SCAN+rVV10 gives triclinic Os2AlInO8 (space group #2) (remark: doubtful: it includes the strain energy of another functional's geometry) an energy of mixing ΔE_mix (reference states: OsAlO4 and OsInO4, both in space group P21/c) of 15.41 meV atom⁻¹.